| Compound | Symmetry | System | Method | Work function φ [eV] | experiment |
|---|---|---|---|---|---|
| Ti2NbGe2 | P4/mbm | (201)-oriented surface | r2SCAN | 4.4 | - |
| VCrC2 | P4/mmm | (110)-oriented surface | PBEsol | 4.5 | - |
| NiOsSb4 | P2/m | (110)-oriented surface | r²SCAN+rVV10 | 4.8 | - |
| Cr3C2 | Cmcm | (130)-oriented surface | r2SCAN | 4.6 | - |
| TiPd5Ge | P4/mmm | (001)-oriented surface | r2SCAN | 5.0 | - |
| V3W4Mo4 | C2/m | (311) surface | r2SCAN | 4.7 | - |
| Pd4Ag3 | Immm | (110)-oriented surface | r2SCAN | 4.9 | - |
| Y3Mg2Os | Cmmm | (110)-oriented surface | r2SCAN | 3.1 | - |
| W4Mo | I4/m | (312)-oriented surface | r2SCAN | 4.2 | - |
| Pd5PbSb | P4/mmm | (100)-oriented surface | r2SCAN | 4.2 | - |
| TiV2B4 | Immm | (114) surface | r2SCAN | 4.1 | - |
| LaPt2Al2 | P4/nmm | (100) surface | r2SCAN | 3.9 | - |
| orthorhombic PtSi | - | (111)-oriented surface | LDA | 5.3 | PtSi (Pnma): work function = 5.4 eV (approximate mid-value of reported values) |
| Pd2Pt | P-3m1 | (01-11)-oriented surface | r2SCAN | 5.3 | - |
| KAu3Sn3 | Pmmn | (120)-oriented surface | r2SCAN | 3.9 | - |
| Zr5Ga3C | P6_3/mcm | (21-30)-oriented surface | r2SCAN | 4.5 | - |
| ZrTi2O | Cmmm | (021)-oriented surface | r2SCAN | 3.7 | - |
| Mg6Ni | Cmcm | (110) surface, no spin | r2SCAN | 3.6 | - |
| SrIrAl4Si2 | P4/mmm | (101)-oriented surface | r2SCAN | 3.1 | - |
| Ti3SiN | Cmcm | (130)-oriented surface | r²SCAN+rVV10 | 4.1 | - |
| BaAs3 | C2/m | (22-1)-oriented surface | r²SCAN+rVV10 | 2.4 | - |
| BaAg3Zn2 | Cmcm | (110)-oriented surface | r²SCAN+rVV10 | 3.0 | - |
| Zr2AlSi2 | P4/mbm | (310)-oriented surface | r2SCAN | 3.8 | - |
| Cr2VO8 | C2/m | (001)-oriented surface | r²SCAN+rVV10 | 7.2 | - |